At the r2SCAN+rVV10 level, an O vacancy with added 2 H near the interface of amorphous HfO2 on monolayer WSe2 (2.0 Å into the amorphous HfO2 from interface 1) (remark: one site in one model; the passivant doesn't stay bonded at the defect; a nearby site is lower; a lower state of another sort isn't counted; an unsure charge correction; the same calculation in HSE06 missed its lab check) shows a CTL (+4/+2) referenced to the VBM of single-layer WSe2 of 0.31 eV.